Simulation summary

Crystal  Case  Functional  Remark  Result
ZrO2:(Mg,W) in the polar Pca2₁ phase, on 6.25% and 6.25% of cation sites respectively  cell relaxed to zero stress, single Zr28Mg2W2O64 SQS, all units switched together through Pbcm, oxygen penetrating the cation planes  HSE06 on r2SCAN+rVV10 geometries  -  calculated band gap (at the transition state) 3.94 eV
cation–anion codoped Pca2₁ ZrO2 (Sc on 3.12% of cation sites, H on 1.56% of anion sites)  unstressed, one Zr31ScO63H SQS, uniform polarization inversion, polar → tetragonal → reversed polar  HSE06 on r2SCAN+rVV10 geometries  -  calculated band gap (at the transition state) 5.57 eV
ZrO2 with the monoclinic P21/c structure and dual cation substitution by Ca (6.25%) and Nb (12.5%)  no applied stress, one SQS realization with cell contents Zr26Nb4Ca2O64  HSE06  not checked against measurements  calculated band gap (counting any defect levels) 4.65 eV
AbA–BcB–AbA–CaC–BcB–CaC-stacked 6-layer WSe2 slab  anion positions in capital letters, lowest atomic plane first  rev-vdW-DF2  not checked against measurements  calculated band gap 0.99 eV
planar-constrained hexagonal h-GaN with 8.33% of the cations replaced by Zn and 8.33% by Zr  epitaxially strained to the (0001) plane of the wurtzite phase at -2% biaxial strain, single Ga40Zn4Zr4N48 SQS  HSE06 on r2SCAN+rVV10 geometries  this method missed its lab check  calculated band gap (counting any defect levels) 2.84 eV
NbOI2-structured monolayer NbOBr2  +2% uniaxial strain along the halogen-bridged axis, other axis clamped, relaxed from a polar start  HSE06 on r2SCAN+rVV10 geometries  not checked against measurements  calculated band gap 1.75 eV
a bilayer of ZrSSe (Se-Zr-S from the bottom) on ZrS2 in AbC AcB stacking  sites lettered from the bottom, anions in capitals, strained to a common lattice  rev-vdW-DF2  not checked against measurements  calculated band gap 0.55 eV
vdW heterojunction of 1L MgBr2 on 1L ZrSe2 with antiparallel AbC-BaC stacking order  sites labeled bottom to top, uppercase for anions and lowercase for cations, strained to the same lattice parameter  optB86b-vdW  not checked against measurements  calculated band gap 0.47 eV
6-layer stack of BN in Ab Bc Ab Ca Bc Ca stacking  anion positions in capital letters, lowest atomic plane first  HSE06 on r2SCAN+rVV10 geometries  not checked against measurements  calculated band gap 5.42 eV
tetragonal (P42/nmc) HfO2 with Eu on 6.25% of the cation sites and compensating vacancies on 1.56% of the O sites  stress-free, one quasi-random Hf30Eu2O63 cell  HSE06 on r2SCAN+rVV10 geometries  not checked against measurements; the tetragonal cell is distorted, and is tetragonal only on average; 4f levels left out  calculated band gap (counting any defect levels) 6.03 eV
(Be + W)-doped rutile TiO2 (16-f.u. cell, Ti sites substituted with 1 Be and 1 W)  energetically preferred among sampled configurations, mechanically free, P1 structure  DD-PBE0 on r2SCAN+rVV10 geometries  not checked against measurements; the rutile cell is partly reconstructed; the rutile cell can't hold a distortion that may lower it  calculated band gap 3.26 eV
perovskite modification of LaLuO3  (110) epilayer, -2% equibiaxial strain, Pnma  LDA  not checked against measurements; 4f levels left out  calculated band gap 4.42 eV